Computed values

Crystal	Space group	Case	Method	Result
tetragonal Hg5S4Se	I4/mmm	with the lattice vectors of Pb5S4Se	HISS	electronic density of states near the Fermi level (within about 0.2 eV) 0.401 states/eV per atom
monoclinic AuAsTe4	C2/m	uniaxial strain ∥ [100]: -1.5%	optB86b-vdW	electronic density of states near the Fermi level (within about 0.2 eV) 0.467 states/eV per atom
orthorhombic indium(I) selenide (In2Se)	Cmcm	-	PBEsol	electronic density of states near the Fermi level (within about 0.2 eV) 0.264 states/eV per atom
orthorhombic SrCaIr4Ge4	Cmmm	+1.5% biaxial strain parallel to (001)	WC	electronic density of states near the Fermi level (within about 0.2 eV) 0.273 states/eV per atom
orthorhombic Ta2Pb2CGe3	Pmm2	-	TASK	electronic density of states near the Fermi level (within about 0.2 eV) 0.374 states/eV per atom
D03 Ta3W	Fm-3m	-	r²SCAN	electronic density of states near the Fermi level (within about 0.2 eV) 0.995 states/eV per atom; Fermi-surface average of vF 6.442 10⁵ m/s; directionally averaged bare plasma frequency 8.371 eV; ρ0λ averaged over transport directions 5.069 10⁻¹⁶ Ω m²
LaYBi2	R-3m	+1% biaxial strain in the (10-10) plane	mBEEF	electronic density of states near the Fermi level (within about 0.2 eV) 0.123 states/eV per atom
cubic Ti3Sn	Pm-3m	+1.6% (001) biaxial strain, out-of-plane dimension fixed	PBEsol	electronic density of states near the Fermi level (within about 0.2 eV) 1.504 states/eV per atom; Fermi-surface average of vF 1.955 10⁵ m/s; strain energy 6.810 meV/atom; mean in-plane stress (negative in compression) 3.771 GPa
Ti2RhPtSi2	P-6m2	-	MS-PBEl	electronic density of states near the Fermi level (within about 0.2 eV) 0.652 states/eV per atom
monoclinic Cu2Te2S	C2/m	+3% biaxial strain parallel to (001)	SOGGA	electronic density of states near the Fermi level (within about 0.2 eV) 0.456 states/eV per atom; strain energy 4.250 meV/atom; mean in-plane stress (negative in compression) 1.067 GPa
tetragonal AlIrZn2	I-4m2	-	r²SCAN	electronic density of states near the Fermi level (within about 0.2 eV) 0.288 states/eV per atom; Fermi-surface average of vF 6.353 10⁵ m/s; directionally averaged bare plasma frequency 5.012 eV; ωp (basal plane) 5.401 eV; intraband plasma energy for polarisation parallel to the c axis 4.126 eV; ρ0λ averaged over transport directions 13.59 10⁻¹⁶ Ω m²
cubic Hf2PdAg	Fm-3m	-	LDA	electronic density of states near the Fermi level (within about 0.2 eV) 1.091 states/eV per atom; Fermi-surface average of vF 3.813 10⁵ m/s